Computed values

Formula	Space group	System	Theory	Remark	Result	experiment
hexagonal close-packed zinc metal	-	+2% uniaxial strain along [0001]	PBEsol	-	density of states within about 0.2 eV of the Fermi energy 0.188 states/eV per atom; uniaxial stress (tension positive) 2.890 GPa	-
NbTaSi2	Pmm2	-3% uniaxial strain along [001]	LDA	-	density of states within about 0.2 eV of the Fermi energy 0.396 states/eV per atom; average Fermi velocity 6.946 10⁵ m/s	-
BInN2	P-6m2, hexagonal	-	LDA	-	density of states within about 0.2 eV of the Fermi energy 0.107 states/eV per atom	-
L12 PdCu3	Pm-3m	-	LDA	-	density of states within about 0.2 eV of the Fermi energy 0.364 states/eV per atom	-
CuNiTiW	P4mm, tetragonal	-	LAK	-	density of states within about 0.2 eV of the Fermi energy 0.536 states/eV per atom; average Fermi velocity 3.102 10⁵ m/s	-
CNdRh3	Pm-3m, cubic	-0.75% biaxial strain in the (001) plane	PBE	doubtful	density of states within about 0.2 eV of the Fermi energy 4.485 states/eV per atom	-
PtS2Se2Ta	P-3m1, trigonal	+0.5% biaxial strain in the (0001) plane	LDA	-	density of states within about 0.2 eV of the Fermi energy 0.355 states/eV per atom	-
Hf3ZrCN3	R3m	+1% uniaxial strain along [0001]	r2SCAN	-	density of states within about 0.2 eV of the Fermi energy 0.279 states/eV per atom	-
NbSiC2	P-4m2	-	PBEsol	-	density of states within about 0.2 eV of the Fermi energy 0.648 states/eV per atom; average Fermi velocity 3.405 10⁵ m/s	-
TiVO4	I-4m2	+2.4% biaxial strain in the (001) plane	PBE	-	density of states within about 0.2 eV of the Fermi energy 0.574 states/eV per atom; spin polarization near the Fermi level 94.64 %; largest single-site spin moment (m_max) 0.968 μB; E_strained − E_unstrained 10.78 meV atom⁻¹; half-trace of the in-plane stress tensor (compression negative) 6.593 GPa	-
ordered Ta1.5Nb1.5Sb	Pmm2, orthorhombic	-	PBE	doubtful	density of states within about 0.2 eV of the Fermi energy 0.421 states/eV per atom	-
RhCuAl3	P-3m1	-	r2SCAN	-	density of states within about 0.2 eV of the Fermi energy 0.239 states/eV per atom	-
ordered W0.5Mo0.5N	P-3m1, trigonal	+1.5% uniaxial strain along [1-100]	PBE	-	density of states within about 0.2 eV of the Fermi energy 0.435 states/eV per atom; average Fermi velocity 7.333 10⁵ m/s	-
CoCuSi2	Pmn21	-	r2SCAN	-	density of states within about 0.2 eV of the Fermi energy 0.372 states/eV per atom	-
GaInNSb	P3m1, trigonal	-2% biaxial strain in the (0001) plane	PBEsol	-	density of states within about 0.2 eV of the Fermi energy 0.254 states/eV per atom; half-trace of the in-plane stress tensor (compression negative) -2.417 GPa	-
Zr2InS3	P-3m1	+1.6% biaxial strain in the (10-10) plane	PBE	-	density of states within about 0.2 eV of the Fermi energy 0.481 states/eV per atom; E_strained − E_unstrained 2.609 meV atom⁻¹; half-trace of the in-plane stress tensor (compression negative) 1.172 GPa	-
SeTeV	P-6m2, hexagonal	-	LDA	-	density of states within about 0.2 eV of the Fermi energy 0.784 states/eV per atom; spin polarization near the Fermi level -22.41 %; largest single-site spin moment (m_max) 0.659 μB	-
Ni3PdSi4	R3, rhombohedral	-	r2SCAN	-	density of states within about 0.2 eV of the Fermi energy 0.332 states/eV per atom	-
LiYInP2	Pmmm	-	PBEsol+SOC	doubtful: the k-mesh, or the interpolation on it, may be too coarse	density of states within about 0.2 eV of the Fermi energy 0.311 states/eV per atom	-
KLaTa2O6	P4/mmm	-	r2SCAN	-	density of states within about 0.2 eV of the Fermi energy 0.267 states/eV per atom	-
strontium zirconium selenide	P63/mmc, hexagonal	-	RPBE	doubtful	density of states within about 0.2 eV of the Fermi energy 0.182 states/eV per atom	-
HfMo2N4W	C2/m, monoclinic	+1% biaxial strain in the (001) plane	r2SCAN	-	density of states within about 0.2 eV of the Fermi energy 0.330 states/eV per atom; E_strained − E_unstrained 4.627 meV atom⁻¹; half-trace of the in-plane stress tensor (compression negative) 7.217 GPa	-
S3SeTiW	P3m1, trigonal	at 1.5 GPa	rev-vdW-DF2	-	density of states within about 0.2 eV of the Fermi energy 0.282 states/eV per atom	-
FeNi2	I4/mmm, tetragonal	on the lattice of PtNi2	PBEsol	-	density of states within about 0.2 eV of the Fermi energy 0.938 states/eV per atom; average Fermi velocity 3.238 10⁵ m/s; spin polarization near the Fermi level -60.12 %; largest single-site spin moment (m_max) 2.764 μB; unscreened plasma energy averaged over polarisation directions 5.908 eV; ωp (basal plane) 6.237 eV	-
FePd	R-3m, rhombohedral	-	PBEsol	-	density of states within about 0.2 eV of the Fermi energy 0.827 states/eV per atom; average Fermi velocity 3.980 10⁵ m/s; spin polarization near the Fermi level -66.62 %; largest single-site spin moment (m_max) 2.839 μB; unscreened plasma energy averaged over polarisation directions 6.359 eV; ωp (basal plane) 6.754 eV	FePd (CuAu type, P4/mmm): ordered moment 2.9 μB (for Fe, ordered state)
InGa3AsSb3	R3m	-	r2SCAN	doubtful	density of states within about 0.2 eV of the Fermi energy 0.015 states/eV per atom	-
CGaW3	Pm-3m, cubic	on the lattice of Mn3GaC	PW91	-	density of states within about 0.2 eV of the Fermi energy 0.452 states/eV per atom	-
LaO6ScTi2	Cm, monoclinic	-	PBE	-	density of states within about 0.2 eV of the Fermi energy 0.368 states/eV per atom	-
SbTe	Fm-3m, cubic	started as R-3m	PBE+D3(BJ)	doubtful	density of states within about 0.2 eV of the Fermi energy 0.657 states/eV per atom	-
ordered BaZr0.5Ti0.5Se3	P-3m1, trigonal	on the lattice of Ba2ZrTiS6	PBE	-	density of states within about 0.2 eV of the Fermi energy 0.310 states/eV per atom	-
Ge2WZr	Immm, orthorhombic	-	PBE	-	density of states within about 0.2 eV of the Fermi energy 0.522 states/eV per atom; average Fermi velocity 5.798 10⁵ m/s	-
InCo3BiS2	R-3m	+3% biaxial strain in the (0001) plane, other dimensions held	PBEsol	-	density of states within about 0.2 eV of the Fermi energy 0.509 states/eV per atom; spin polarization near the Fermi level 29.05 %; largest single-site spin moment (m_max) 0.314 μB; E_strained − E_unstrained 20.18 meV atom⁻¹; half-trace of the in-plane stress tensor (compression negative) 6.541 GPa	-